First-principles data

- the product complex of the gas-phase protolysis Rh(C2H4)2Cp + PH3 → Rh(C2H4)2(PH2) + CpH, singlet: ωB97X-D3(BJ) distance between the Rh and C atoms whose bond is broken in the reaction 2.15 Å, Mayer bond order of the Rh–C bond broken in the reaction 1.24, distance between the H and P atoms whose bond is broken in the reaction 4.76 Å, Mayer bond order of the H–P bond broken in the reaction 0.00, Rh-P internuclear distance for the bond formed in going from reactants to products 2.25 Å, MBO of the Rh–P bond that forms in the reaction 1.15
- transition state for gas-phase ligand exchange between Rh(CH2CHCH2)(CO)2 and SiCl(CH3)3 to give RhCl(CO)2 and Si(CH2CHCH2)(CH3)3, reaction step 1 of 2 on the singlet potential energy surface: ωB97X-D3(BJ) distance between the Rh and C atoms whose bond is broken in the reaction 2.11 Å, Mayer bond order of the Rh–C bond broken in the reaction 1.33, distance between the Si and Cl atoms whose bond is broken in the reaction 2.30 Å, Mayer bond order of the Si–Cl bond broken in the reaction 0.62, Rh-Cl internuclear distance for the bond formed in going from reactants to products 2.43 Å, MBO of the Rh–Cl bond that forms in the reaction 0.55
- ligand redistribution Rh(CH2CHCH2)3(g) + TiCl4(g) → Rh(CH2CHCH2)2Cl(g) + Ti(CH2CHCH2)Cl3(g): ωB97X-D3(BJ) internuclear separation of the reacting Rh–C bond in the first reactant 2.13 Å, Mayer bond order of the first reactant's reacting rhodium–carbon bond 1.77, Hirshfeld charge q_Rh in reactant 1 0.39 e, r(Ti-Cl) for the reacting bond of reactant 2 2.16 Å, Ti-Cl Mayer BO (reacting bond, reactant 2) 1.20, Hirshfeld atomic charge q(Ti) in the second reactant 0.42 e